Calculated properties

When tetragonal Sc2Au3Ag [P4mm] is calculated with DFT-PBEsol (remark: without LO-TO splitting), the highest optical phonon frequency at Γ is 238 cm-1. When monoclinic ScSn3C3N [Pm] (lattice parameters set to GaSn3C3N values) is calculated with hybrid DFT (HSE06), the calculated band gap is 2.41 eV.